First-principles data

Within r2SCAN on r2SCAN+rVV10 geometries, an O atom (bonded to C, and to Zn of the surface; accepting an H bond from O; one of 2 alike) of intact adsorbed CO2 on hydroxyl-terminated wurtzite ZnO(0001) with bridging OH at a surface density of 5.6 nm⁻² (adsorbed at an areal density of 0.92/nm²) (remark: the slab has an unscreened polarization field; a bond of the surface opens) is found to have an atoms-in-molecules (AIM) charge on O in the ground state of -1.26 e, a Bader charge on O in the core-hole state, including the charge of the hole of -0.72 e and an adsorbate Bader electron gain in the core-hole state (overstates charge transfer) of 0.37. the reaction cyclo[CCCHCHCH]* → CCHCHCHC* on Al-terminated D023-ZrAl3(110) was studied in optB88-vdW//rev-vdW-DF2 (remark: not checked against measurements), where its reaction energy for separately adsorbed reactants and products equals 0.51 eV. Within rev-vdW-DF2, atomic silicon occupying a subsurface interstice of the stepped Mo(321) facet (1.8 Si atoms/nm², lowest-energy site 2.15–4.3 Å below the surface) (remark: metastable, as a structure with a displaced host atom lies over 1 eV lower) is found to have a maximal displacement magnitude among host atoms of 0.75 angstrom and a host deformation energy of 4.62 eV. Within HSE06 hybrid DFT, the Cu-Zr pair (Cu_i–Zr_Hf) in monoclinic hafnium dioxide (P21/c) (charge 0, spin 1/2, about C1 symmetry, nucleus: Zr with 7 O at 2.10 to 2.32 Å and 1 Cu at 2.55 Å, part of the defect and with the most spin) (remark: not checked against measurements; this charge is never the stable one) is found to have a CQ(⁹¹Zr) of 15.9 MHz and an electric field gradient asymmetry parameter of 0.39. Pt diffusion via vacancies in Ti2AlN (P63/mmc) (substituting for Al, as a complex with a vacant Al site) was studied in optB86b-vdW on r2SCAN geometries (remark: not checked against measurements), where its impurity–vacancy binding energy (positive if attractive) equals 0.03 eV. Within HSE06 ΔSCF on r2SCAN+rVV10 geometries, a surface Al atom (bonded to 3 O, and to Cl of the adsorbate; 0.2 Å below the adsorbate-free surface's top heavy atom) beside intact adsorbed BCl3 on bare amorphous Al2O3 (coverage 0.90 per nm²) (remark: its lab check passed, but had no case like this; one small patch, and a learned potential made the glass; at best metastable, as a reacted form is lower; a bond of the surface opens) is found to have an Al 2p3/2 binding energy shift relative to the substrate peak of -0.51 eV. Within r2SCAN meta-GGA, bulk BAs (F-43m) in which 1.56% of the arsenic sites are occupied by tellurium (impurity density 5.7×10²⁰ cm⁻³) (periodic dopants in the neutral charge state, lattice vectors of the r2SCAN-relaxed undoped host, spin-orbit effects omitted) (remark: not checked against measurements) is found to have a ΔEV on doping (host-core aligned) of -0.028 eV, a remaining spectral weight at the top of the valence band of 100 %, a fraction of the valence band edge state on tellurium of 0.9 %, a dopant-induced CB edge shift (host-core reference) of -0.058 eV, a conduction-band-edge spectral weight after doping of 99 % and a CBM weight on Te of 4.4 %. Within HSE06 (partly with r2SCAN force constants) + T-matrix and Boltzmann transport, substitutional W on the Ga site (W_Ga) in β-gallia (C2/m) (six-fold coordinated Ga site, charge +2, 1 unpaired spin, without free-carrier scattering, 1e20 cm⁻³, 300 K, within the RTA) (remark: the same calculation in r2SCAN missed its lab check on dopants that give free carriers; the defect's scattering is probably a little low; leaves out scattering by the defect's spin or reorientation) is found to have a ν at 50% cumulative κL of 2.0 THz and a MFP below which phonons contribute 50% of the lattice thermal conductivity of 67 nm. an added oxygen atom in amorphous W2N (individual cell, highest-lying saddle on the easiest path for long-range transport, W at 1.96, 2.03, 2.05 Å, zero-point vibrational energy omitted) was studied in r2SCAN meta-GGA (remark: not checked against measurements; a cell of the glass isn't fully settled; the settled glass's own saddles weren't calculated, which makes the barrier unsure; a most stable site has a host atom moved to another place, and a lower one may have been missed; one hop may have a higher saddle; for H in metallic glasses such barriers are mostly above the measured ones; a learned potential made the glass), where its Ea for diffusion equals 2.07 eV. Within r2SCAN with half a core hole, an O atom (neighbours Zn at 1.89 Å (which has 4 O), Zn at 1.96 Å (4 O), In at 2.11 Å (5 O)) in amorphous oxide of In and Zn in the atomic ratio 1:1 (undefected host, quenched structure no. 7, broadening width 1 eV, energies corrected to reproduce the experimental peak in ZnO) (remark: such values missed their lab check; a learned potential made the glass) is found to have an O K-edge XANES onset energy at σ = 0.25 Mb of 531.07 eV, a centroid energy of the O K-edge absorption spectrum between 528 and 548 eV of 538.47 eV, an O K-edge XANES peak energy (peak 1 of 2) of 533.8 eV and an O K-edge absorption peak energy (2nd of 2 peaks) of 543.2 eV. Within PBEsol on HSE06 geometries, the H-Be pair (H_i–Be_Al) in 2H-aluminium nitride (net charge -1, electron spin 1/2, roughly Cs local symmetry) (remark: this charge is never the stable one) is found to have a total aluminum spin population of 0.12 electrons, a total beryllium spin population of 0.00 electrons, a total hydrogen spin population of 0.47 electrons and a total nitrogen spin population of 0.41 electrons. the aqueous reaction H2O2 + H16GeO2Si9 (SMILES O[Si]1(O)[SiH]2[SiH2][SiH]3[SiH2][SiH]([SiH2]2)[SiH2][GeH]1[SiH2]3) → H2O + H16GeO3Si9 (SMILES O[Si]1(O)[O][GeH]2[SiH2][SiH]3[SiH2][SiH]([SiH2][SiH]1[SiH2]3)[SiH2]2) (1 mol dm⁻³ in pure water, undissociated forms, no explicit solvent) was studied in r2SCAN-D4/SMD//B3LYP-D4 (remark: checked against only a few measurements), where its ΔG of reaction (25 °C) equals -439.1 kJ mol⁻¹. Within transition-state theory on RPBE//r2SCAN+rVV10, the etch step (*Ge)GeBr3 + F(g) → *Ge• + GeBr3F(g) (F• breaking the last Ge-Ge back bond; once the site has reacted with 2 Br2) on (2×1) Ge(100) with Br on every dimer atom, one each (1.28 nm^2 surface supercell) (remark: r2SCAN+rVV10 missed its lab check on barriers; includes the strain of a crowded layer; semilocal DFT tends to lower or remove radicals' barriers) is found to have a base-10 logarithm of the forward rate constant in s⁻¹ at 25 °C, with the adsorbed state as the initial state of 10.9, a base-10 logarithm of the forward rate constant in s⁻¹ at 250 °C, with the adsorbed state as the initial state of 11.5 and a base-10 logarithm of the forward rate constant in s⁻¹ at 600 °C, with the adsorbed state as the initial state of 11.8. Within RPBE on rescaled r2SCAN geometries, the Si-Si pair (Si on Ru's site) in ruthenium metal (Ru) (P63/mmc) (96 atoms in the defect-free supercell) (remark: the same calculation in r2SCAN missed its lab check on indium's pairs in Cu and Ag; the interaction reaches far, so further shells and periodic images may matter) is found to have a binding energy of the lowest-energy configuration found (positive = attractive) of 0.079 eV. the gas-phase dissociative ionization e⁻ + Ge(allyl)Me3 → Ge(allyl)Me2⁺ + CH3 + 2 e⁻ was studied in CCSD(T)//ωB97X-D3(BJ) (remark: not checked against measurements), where its minimum energy thermochemically required for the reaction at 0 K equals 9.53 eV. Within HISS, an N dangling bond (backed by two Al and one Ga) with added H near the interface of Si3N4 on the polar faces of Al0.25Ga0.75N (1.0 Å into the Al0.25Ga0.75N from interface 2, the N face, (000-1), of Al0.25Ga0.75N against Si3N4) (remark: one site in one model; shallow levels aren't counted; a lower structure may be missing) is found to have a stable charge from the valence band maximum to the conduction band minimum of Al0.25Ga0.75N of 0.00 e. the first intermediate in the aqueous cleavage of the Si-Ge bond of SiH2-Ge on an edge of a ten-atom cage cut from silicon and capped with H, as on a (100) face, with Si elsewhere (a cluster model of SiGe) by HF (3 further explicit waters, etchant at 1 mol/L, associative path; at this point: adduct) was studied in B3LYP-D4/C-PCM, where its length of the Si–Ge bond to the leaving group equals 2.573 angstrom, its Si-F bond length (entering group) equals 1.830 angstrom and its angle of the new bond relative to the bond to the leaving group equals 173 deg. a Si dangling bond (backed by three C) with added Cl near the interface of nitrided SiO2 on the polar faces of 4H-SiC (0.7 Å inside 4H-SiC at interface 1 with nitrided SiO2 (Si face, (0001))) was studied in HSE06 hybrid DFT (remark: one site in one model; shallow levels aren't counted; a lower structure may be missing), where its stable charge state across the 4H-SiC band gap equals 0.00 e. Within optB88-vdW//rev-vdW-DF2, the fragmentation of adsorbed CHCHCHCH into CHCHCH and CH adspecies on Al-terminated Ni2Al3(10-11) (remark: not checked against measurements) is found to have a reaction energy for separately adsorbed reactants and products of -1.41 eV. the reaction IrCl(CO)3* → Ir(CO)3* + Cl* on Si-terminated IrSi(011) (axes b < a < c) precovered with 7.6 Si per nm² (cell cross-section 1.57 nm^2) was studied in optB88-vdW//rev-vdW-DF2 (remark: the same calculation in rev-vdW-DF2 missed its lab check on clean surfaces' barriers; an adsorbed state may be short-lived; it may split as it lands; no saddle, as the path falls straight to the products; the top lies below the separated reactants or products), where its energy barrier of the proposed pathway from the adsorbed reactant equals -0.06 eV. The reaction O-WCl5* + H2O → O-WCl4(OH)* + HCl (co-reactant's ligand exchange; following O-H* + WCl6 → O-WCl5* + HCl; the grafted W is bonded to one O of the surface) on OH-terminated α-cristobalite SiO2(101) with 4.9 OH nm⁻² as single silanols (slab area 1.63 nm² per cell) was studied in transition-state theory on HSE06-D3(BJ)//r2SCAN+rVV10 (remark: r2SCAN+rVV10 missed its lab check on barriers), where its log_10 k(300 °C) for barrier crossing by the adsorbed reactant (k in s⁻¹) equals 0.9 and its log_10 k(400 °C) for barrier crossing by the adsorbed reactant (k in s⁻¹) equals 2.6. An ordered monolayer of the phosphonic acid C4H11O3P (R-PO(OH)2 → RPO3H* + ½ H2, R = butyl) on clean copper (110) surface (packing density 4.46 molecules/nm², 2 per supercell) was studied in r2SCAN+rVV10 on rev-vdW-DF2 geometries (remark: not checked against measurements; a thicker slab binds a little more weakly), where its average reaction energy per adsorbate (uncoated surface and gas as reference, negative = favourable) equals -2.62 eV. Interstitial Cu (Cu_i) in anatase titania (minimum-energy geometry along the jump path) was studied in GGA-PBEsol (remark: not checked against measurements), where its min eig(Pij), elastic dipole tensor, q = +1, EF − E_VBM = 0 (positive for expansion) equals 7.5 eV, its intermediate principal double-force moment of the defect (elastic dipole, positive = expansive), charge +1, Fermi level at the top of the valence band equals 8.6 eV and its elastic dipole tensor, max. principal value (q = +1, EF at VBM, > 0 for expansion) equals 8.6 eV. Within r2SCAN on r2SCAN+rVV10 geometries, γ-InSe in space group R3m with As on 2% of its Se sites, N(As) = 3.4×10²⁰ cm⁻³ (bulk layered material, dopants in the neutral charge state, periodically repeated, on the site beside 3 In below the midplane of its layer (along z), pristine-host r2SCAN+rVV10 cell, 3m point symmetry, without SOC) (remark: the same calculation in HSE06 missed its lab check; another form is close in energy, and other methods may prefer it) is found to have a Burstein–Moss shift of the undoped host at the same hole concentration in the rigid-band approximation of 0.469 eV, a plasma effective mass of holes (undoped host, rigid bands, same carrier density) of 0.488 m_e and an unscreened plasmon energy of the undoped host at matched hole density in the rigid-band approximation (RBA) of 0.980 eV.